Relaxed structures from a DFT study of In on Si's site at the C core of the Lomer edge dislocation in SiC (F-43m)

They can include metastable forms and reference structures, such as a clean host or a free molecule. Learned potentials proposed many of the starting structures, and made any amorphous part.

The defect in the dipole's cell (C280InSi279, charge -1), relaxed in r2SCAN:
560
Lattice="15.3561 -15.482 -1.5404 15.3562 15.482 1.5401 0 0 12.3218" pbc="T T T"
Si 15.35 -13.818 0
C 16.998 -12.721 0
C 13.989 -12.636 0
Si 15.756 -9.391 0
Si 18.833 -9.44 0
Si 12.75 -9.313 0
Si 9.731 -9.217 0
C 20.436 -8.352 0
C 14.288 -8.255 0
C 17.322 -8.3 0
C 8.188 -8.199 0
C 11.274 -8.208 0
Si 6.649 -5.165 0
Si 9.725 -5.165 0
Si 12.734 -5.074 0
Si 15.732 -4.988 0
Si 18.821 -4.948 0
Si 21.965 -4.88 -0.001
Si 25.12 -4.88 0
C 8.187 -4.178 0
C 5.178 -4.06 0
C 11.196 -4.06 0
C 14.163 -3.907 0
C 17.214 -3.86 0
C 20.336 -3.793 -0.001
C 26.749 -3.797 0
C 23.539 -3.699 -0.001
Si 7.038 -1.042 0
Si 9.336 -1.041 0
Si 4.178 -0.679 0
Si 12.194 -0.679 0
Si 1.125 -0.584 0
Si 15.243 -0.584 0
Si 18.339 -0.516 0.001
Si 28.722 -0.51 0.001
Si 21.509 -0.364 -0.006
Si 25.482 -0.405 -0.033
C 15.074 -14.904 1.539
Si 14.091 -11.55 1.543
Si 17.134 -11.628 1.54
C 18.769 -10.558 1.541
C 15.682 -10.479 1.543
Si 8.188 -7.189 1.54
Si 11.273 -7.191 1.541
Si 14.292 -7.193 1.542
Si 17.328 -7.19 1.541
Si 20.437 -7.203 1.541
Si 23.544 -7.207 1.54
C 6.641 -6.178 1.54
C 9.734 -6.178 1.54
C 12.779 -6.118 1.541
C 15.791 -6.078 1.541
C 18.869 -6.074 1.541
C 21.988 -6.037 1.54
Si 8.187 -3.177 1.54
Si 5.25 -3.019 1.54
Si 11.123 -3.019 1.54
Si 14.038 -2.823 1.54
Si 17.092 -2.76 1.54
Si 20.25 -2.667 1.54
Si 26.823 -2.666 1.54
Si 23.533 -2.539 1.54
C 6.77 -2.05 1.54
C 9.602 -2.05 1.54
C 3.93 -1.76 1.54
C 12.442 -1.759 1.54
C 15.459 -1.671 1.54
C 18.549 -1.613 1.54
C 28.522 -1.611 1.54
C 21.751 -1.479 1.54
C 25.294 -1.497 1.54
Si 6.24 1.434 1.54
Si 10.138 1.434 1.54
Si 3.063 1.598 1.54
Si 13.322 1.597 1.54
Si 16.408 1.663 1.54
Si 19.424 1.759 1.54
Si 27.712 1.801 1.54
In 24.97 1.956 1.54
Si 22.257 2.095 1.541
C 8.19 2.407 1.54
C 4.791 2.656 1.54
C 11.591 2.654 1.54
C 14.754 2.757 1.54
C 17.8 2.832 1.54
C 20.678 3.044 1.54
C 26.613 3.202 1.54
C 23.456 3.388 1.541
Si 6.625 5.946 1.54
Si 9.753 5.945 1.54
Si 12.903 6.038 1.541
Si 15.983 6.084 1.54
Si 18.994 6.161 1.54
Si 22.003 6.265 1.54
C 8.189 7.11 1.54
C 11.299 7.127 1.541
C 14.417 7.175 1.541
C 17.453 7.217 1.54
C 20.46 7.274 1.54
Si 18.996 10.408 1.54
Si 12.91 10.531 1.541
Si 15.998 10.493 1.541
C 14.515 11.621 1.541
C 17.566 11.575 1.54
C 12.712 -10.338 1.564
Si 15.31 -13.818 3.078
C 16.972 -12.723 3.08
C 13.917 -12.647 3.079
Si 15.754 -9.391 3.083
Si 18.831 -9.44 3.081
Si 12.752 -9.303 3.091
Si 9.73 -9.209 3.08
C 20.435 -8.352 3.081
C 17.32 -8.3 3.082
C 8.187 -8.192 3.083
C 11.273 -8.203 3.085
C 14.289 -8.25 3.089
Si 6.649 -5.164 3.08
Si 9.725 -5.164 3.08
Si 12.734 -5.073 3.081
Si 15.732 -4.988 3.082
Si 18.82 -4.948 3.081
Si 21.965 -4.88 3.081
Si 25.12 -4.88 3.08
C 8.187 -4.177 3.08
C 5.178 -4.06 3.081
C 11.196 -4.059 3.08
C 14.163 -3.906 3.081
C 17.213 -3.86 3.081
C 20.336 -3.793 3.081
C 26.749 -3.797 3.081
C 23.539 -3.699 3.081
Si 7.037 -1.042 3.08
Si 9.336 -1.041 3.08
Si 4.178 -0.679 3.081
Si 12.194 -0.679 3.08
Si 1.124 -0.583 3.081
Si 15.243 -0.584 3.08
Si 18.34 -0.515 3.08
Si 28.722 -0.51 3.08
Si 21.509 -0.364 3.087
Si 25.482 -0.405 3.114
C 5.9 0.376 3.08
C 10.475 0.376 3.08
C 2.804 0.515 3.08
C 13.57 0.514 3.08
C 16.652 0.576 3.081
C 19.734 0.672 3.08
C 27.328 0.685 3.08
C 22.669 1.051 3.109
Si 8.189 3.577 3.081
Si 4.912 3.762 3.081
Si 11.466 3.76 3.081
Si 14.606 3.85 3.081
Si 17.655 3.919 3.08
Si 20.61 4.1 3.079
Si 26.516 4.131 3.087
Si 23.541 4.286 3.075
C 6.6 4.783 3.081
C 9.778 4.782 3.081
C 12.969 4.92 3.081
C 16.063 4.993 3.081
C 19.049 5.109 3.082
C 22.006 5.281 3.095
C 25.08 5.272 3.085
Si 11.296 8.277 3.081
Si 14.406 8.287 3.081
Si 17.443 8.285 3.08
Si 20.458 8.293 3.081
C 9.743 9.444 3.081
C 12.865 9.403 3.081
C 15.943 9.399 3.081
C 18.952 9.364 3.081
Si 14.629 12.726 3.081
Si 17.688 12.66 3.08
C 16.266 13.811 3.081
C 24.248 0.914 3.275
C 15.067 -14.905 4.62
Si 14.071 -11.563 4.619
Si 17.122 -11.631 4.62
C 18.761 -10.56 4.621
C 15.666 -10.487 4.621
C 12.676 -10.372 4.621
Si 8.187 -7.184 4.621
Si 11.272 -7.186 4.622
Si 14.291 -7.189 4.625
Si 17.327 -7.19 4.622
Si 20.436 -7.203 4.621
Si 23.544 -7.208 4.621
C 6.64 -6.175 4.622
C 9.734 -6.174 4.622
C 12.778 -6.115 4.623
C 15.791 -6.077 4.624
C 18.868 -6.074 4.622
C 21.988 -6.038 4.621
Si 8.187 -3.176 4.62
Si 5.25 -3.018 4.621
Si 11.123 -3.018 4.62
Si 14.039 -2.822 4.621
Si 17.096 -2.758 4.621
Si 20.257 -2.668 4.623
Si 26.837 -2.684 4.631
Si 23.546 -2.546 4.626
C 6.771 -2.05 4.621
C 9.602 -2.049 4.621
C 3.93 -1.76 4.621
C 12.443 -1.759 4.62
C 15.462 -1.67 4.621
C 18.555 -1.612 4.621
C 28.528 -1.615 4.621
C 21.766 -1.488 4.624
C 25.329 -1.527 4.646
Si 6.234 1.434 4.621
Si 10.139 1.434 4.621
Si 3.047 1.598 4.62
Si 13.325 1.597 4.621
Si 16.414 1.662 4.621
Si 19.433 1.759 4.62
Si 27.641 1.761 4.616
Si 22.242 2.084 4.625
Si 24.81 2.058 4.644
C 8.188 2.408 4.621
C 4.782 2.656 4.621
C 11.593 2.654 4.621
C 14.758 2.757 4.621
C 17.808 2.831 4.621
C 26.373 3.042 4.614
C 20.691 3.051 4.625
C 23.537 3.317 4.621
Si 6.624 5.946 4.621
Si 9.753 5.945 4.621
Si 12.903 6.038 4.621
Si 15.983 6.084 4.621
Si 18.993 6.163 4.621
Si 21.998 6.278 4.625
C 8.188 7.11 4.621
C 11.299 7.127 4.621
C 14.417 7.175 4.621
C 17.452 7.218 4.621
C 20.455 7.281 4.625
Si 18.995 10.409 4.621
Si 12.91 10.531 4.62
Si 15.998 10.493 4.62
C 14.515 11.621 4.62
C 17.566 11.575 4.621
Si 15.31 -13.82 6.161
C 13.916 -12.651 6.161
C 16.969 -12.724 6.161
Si 15.746 -9.396 6.161
Si 18.827 -9.442 6.161
Si 12.734 -9.321 6.161
Si 9.727 -9.211 6.161
C 20.432 -8.354 6.161
C 14.276 -8.262 6.161
C 17.314 -8.303 6.161
C 8.187 -8.194 6.161
C 11.269 -8.206 6.161
Si 6.649 -5.162 6.161
Si 9.725 -5.161 6.161
Si 12.734 -5.07 6.161
Si 15.734 -4.984 6.161
Si 18.822 -4.947 6.162
Si 21.967 -4.882 6.162
Si 25.124 -4.885 6.163
C 8.187 -4.175 6.161
C 5.177 -4.058 6.161
C 11.196 -4.057 6.161
C 14.164 -3.904 6.161
C 17.216 -3.857 6.161
C 20.339 -3.794 6.162
C 26.756 -3.808 6.167
C 23.543 -3.703 6.164
Si 7.037 -1.041 6.161
Si 9.336 -1.041 6.161
Si 4.175 -0.678 6.161
Si 12.197 -0.678 6.161
Si 1.122 -0.582 6.161
Si 15.25 -0.583 6.161
Si 18.357 -0.515 6.161
Si 28.728 -0.516 6.16
Si 21.556 -0.365 6.161
Si 25.535 -0.371 6.166
C 5.897 0.376 6.161
C 10.477 0.376 6.161
C 2.799 0.515 6.161
C 13.575 0.514 6.161
C 16.662 0.576 6.161
C 19.76 0.673 6.16
C 27.326 0.672 6.161
C 22.729 1.066 6.166
C 24.368 1.066 6.194
Si 8.187 3.576 6.161
Si 4.907 3.761 6.161
Si 11.467 3.76 6.161
Si 14.607 3.849 6.161
Si 17.657 3.918 6.161
Si 20.608 4.101 6.161
Si 26.473 4.095 6.154
Si 23.542 4.284 6.156
C 6.597 4.782 6.161
C 9.778 4.782 6.161
C 12.97 4.919 6.161
C 16.065 4.992 6.161
C 19.051 5.109 6.162
C 22.011 5.271 6.162
C 25.072 5.27 6.16
Si 11.296 8.277 6.161
Si 14.406 8.287 6.161
Si 17.443 8.286 6.161
Si 20.456 8.297 6.163
C 9.743 9.443 6.161
C 12.865 9.403 6.161
C 15.942 9.399 6.161
C 18.951 9.366 6.162
Si 14.633 12.724 6.16
Si 17.689 12.66 6.161
C 16.267 13.811 6.161
C 15.067 -14.905 7.702
Si 14.071 -11.563 7.702
Si 17.122 -11.631 7.702
C 18.761 -10.56 7.701
C 15.666 -10.487 7.701
C 12.676 -10.372 7.701
Si 8.188 -7.184 7.701
Si 11.272 -7.186 7.7
Si 14.291 -7.19 7.697
Si 17.327 -7.19 7.7
Si 20.436 -7.204 7.701
Si 23.544 -7.21 7.701
C 6.64 -6.175 7.7
C 9.734 -6.174 7.7
C 12.778 -6.115 7.699
C 15.791 -6.077 7.698
C 18.868 -6.075 7.7
C 21.988 -6.04 7.701
Si 8.187 -3.175 7.702
Si 5.25 -3.018 7.702
Si 11.124 -3.017 7.702
Si 14.041 -2.821 7.701
Si 17.098 -2.757 7.701
Si 20.259 -2.667 7.701
Si 26.833 -2.675 7.701
Si 23.547 -2.542 7.701
C 6.771 -2.049 7.702
C 9.603 -2.049 7.702
C 3.929 -1.759 7.702
C 12.444 -1.759 7.702
C 15.464 -1.67 7.701
C 18.56 -1.611 7.701
C 28.528 -1.615 7.701
C 21.773 -1.485 7.701
C 25.32 -1.493 7.701
Si 6.232 1.434 7.701
Si 10.14 1.434 7.701
Si 3.045 1.597 7.701
Si 13.327 1.597 7.701
Si 16.419 1.661 7.701
Si 19.442 1.758 7.701
Si 27.644 1.757 7.701
Si 22.259 2.085 7.701
Si 24.833 2.085 7.701
C 8.187 2.408 7.701
C 4.78 2.655 7.701
C 11.594 2.654 7.701
C 14.761 2.756 7.701
C 17.814 2.829 7.701
C 20.701 3.048 7.701
C 26.387 3.051 7.701
C 23.543 3.327 7.701
Si 6.622 5.945 7.701
Si 9.753 5.944 7.701
Si 12.903 6.038 7.701
Si 15.984 6.083 7.701
Si 18.993 6.163 7.701
Si 22.002 6.273 7.701
C 8.188 7.108 7.701
C 11.299 7.126 7.701
C 14.418 7.174 7.701
C 17.453 7.218 7.701
C 20.459 7.276 7.701
Si 18.995 10.411 7.702
Si 12.914 10.525 7.704
Si 15.999 10.492 7.701
C 14.517 11.619 7.701
C 17.566 11.576 7.702
Si 15.31 -13.818 9.244
C 16.972 -12.723 9.242
C 13.917 -12.647 9.243
Si 15.754 -9.391 9.239
Si 18.831 -9.441 9.241
Si 12.752 -9.303 9.231
Si 9.73 -9.209 9.242
C 20.435 -8.353 9.241
C 14.289 -8.25 9.233
C 17.32 -8.3 9.24
C 8.187 -8.193 9.239
C 11.273 -8.203 9.237
Si 6.649 -5.164 9.242
Si 9.726 -5.164 9.242
Si 12.735 -5.073 9.241
Si 15.733 -4.987 9.24
Si 18.822 -4.948 9.24
Si 21.967 -4.882 9.24
Si 25.124 -4.885 9.24
C 8.187 -4.177 9.242
C 5.178 -4.06 9.242
C 11.196 -4.059 9.242
C 14.164 -3.906 9.241
C 17.215 -3.86 9.24
C 20.339 -3.794 9.24
C 26.756 -3.808 9.235
C 23.543 -3.703 9.238
Si 7.037 -1.041 9.242
Si 9.337 -1.04 9.242
Si 4.176 -0.678 9.242
Si 12.197 -0.678 9.242
Si 1.122 -0.582 9.242
Si 15.25 -0.583 9.242
Si 18.357 -0.515 9.242
Si 28.728 -0.516 9.242
Si 21.556 -0.365 9.242
Si 25.535 -0.371 9.236
C 5.897 0.376 9.242
C 10.477 0.376 9.242
C 2.799 0.515 9.242
C 13.575 0.514 9.242
C 16.662 0.576 9.242
C 19.76 0.673 9.242
C 27.326 0.672 9.241
C 22.729 1.066 9.236
C 24.368 1.067 9.208
Si 8.187 3.577 9.241
Si 4.907 3.761 9.242
Si 11.467 3.76 9.242
Si 14.608 3.849 9.241
Si 17.657 3.918 9.241
Si 20.608 4.101 9.241
Si 26.473 4.095 9.248
Si 23.542 4.284 9.246
C 6.597 4.782 9.241
C 9.778 4.782 9.241
C 12.97 4.92 9.241
C 16.065 4.992 9.241
C 19.051 5.109 9.24
C 22.011 5.271 9.24
C 25.072 5.27 9.242
Si 11.298 8.274 9.241
Si 14.409 8.284 9.242
Si 17.444 8.285 9.241
Si 20.457 8.297 9.24
C 9.744 9.439 9.241
C 12.869 9.397 9.241
C 15.943 9.398 9.241
C 18.951 9.366 9.24
Si 14.634 12.722 9.242
Si 17.689 12.66 9.242
C 16.266 13.812 9.242
C 15.074 -14.904 10.783
Si 14.091 -11.55 10.779
Si 17.133 -11.628 10.782
C 18.769 -10.558 10.781
C 15.682 -10.479 10.779
C 12.712 -10.338 10.758
Si 8.188 -7.189 10.782
Si 11.274 -7.191 10.781
Si 14.292 -7.193 10.779
Si 17.328 -7.19 10.781
Si 20.437 -7.203 10.781
Si 23.544 -7.208 10.781
C 6.641 -6.178 10.782
C 9.735 -6.178 10.782
C 12.779 -6.118 10.781
C 15.792 -6.078 10.78
C 18.869 -6.074 10.781
C 21.989 -6.038 10.781
Si 8.187 -3.177 10.782
Si 5.25 -3.019 10.782
Si 11.123 -3.019 10.782
Si 14.039 -2.823 10.781
Si 17.095 -2.759 10.781
Si 20.256 -2.669 10.779
Si 26.837 -2.684 10.772
Si 23.546 -2.546 10.777
C 6.771 -2.05 10.782
C 9.603 -2.05 10.782
C 3.93 -1.76 10.782
C 12.443 -1.76 10.782
C 15.461 -1.671 10.782
C 18.555 -1.613 10.781
C 28.528 -1.615 10.781
C 21.766 -1.488 10.778
C 25.329 -1.527 10.757
Si 6.234 1.434 10.782
Si 10.139 1.434 10.782
Si 3.047 1.598 10.782
Si 13.325 1.597 10.782
Si 16.414 1.662 10.782
Si 19.433 1.759 10.783
Si 27.642 1.761 10.786
Si 22.242 2.084 10.778
Si 24.81 2.058 10.759
C 8.188 2.408 10.782
C 4.782 2.656 10.782
C 11.593 2.654 10.782
C 14.758 2.757 10.782
C 17.808 2.831 10.782
C 26.373 3.042 10.788
C 20.691 3.051 10.778
C 23.537 3.317 10.782
Si 6.624 5.945 10.782
Si 9.753 5.944 10.782
Si 12.903 6.038 10.782
Si 15.984 6.083 10.782
Si 18.993 6.163 10.782
Si 21.998 6.278 10.778
C 8.188 7.109 10.782
C 11.299 7.126 10.782
C 14.418 7.174 10.782
C 17.453 7.218 10.781
C 20.456 7.28 10.777
Si 18.996 10.409 10.782
Si 12.915 10.525 10.779
Si 16 10.492 10.782
C 14.517 11.619 10.782
C 17.567 11.575 10.782
C 24.247 0.914 12.127
C 5.9 0.376 12.322
C 10.475 0.376 12.322
C 2.804 0.515 12.322
C 13.57 0.514 12.322
C 16.652 0.576 12.322
C 19.733 0.672 12.323
C 27.328 0.685 12.322
C 22.67 1.051 12.294
Si 8.189 3.577 12.322
Si 4.912 3.762 12.322
Si 11.466 3.76 12.322
Si 14.606 3.85 12.322
Si 17.655 3.918 12.323
Si 20.61 4.1 12.324
Si 26.516 4.132 12.315
Si 23.541 4.285 12.328
C 6.6 4.783 12.322
C 9.779 4.782 12.322
C 12.969 4.92 12.322
C 16.063 4.992 12.322
C 19.05 5.109 12.321
C 22.006 5.281 12.308
C 25.08 5.272 12.317
Si 11.297 8.277 12.322
Si 14.407 8.287 12.322
Si 17.444 8.285 12.322
Si 20.458 8.292 12.322
C 9.743 9.443 12.322
C 12.866 9.403 12.322
C 15.943 9.399 12.322
C 18.953 9.363 12.322
Si 14.633 12.724 12.322
Si 17.69 12.659 12.322
C 16.268 13.81 12.321
